Hf2ZrSnS8 (C2/m), sheet, 3 layers / rVV10 / electron affinity: 5.84 eV
ordered Zr0.75Ti0.25S2 (R-3m, rhombohedral), 2D form, 3 layers / r²SCAN+rVV10 / electron affinity: 5.74 eV
NbLi3O4 (I4/mmm, tetragonal), (100)-oriented surface, 10.2 Å film / HISS+SOC / electron affinity: 4.15 eV
GaTlSe2 (I4/mcm, tetragonal), (100)-oriented surface, 11.9 Å film / WC / electron affinity: 4.94 eV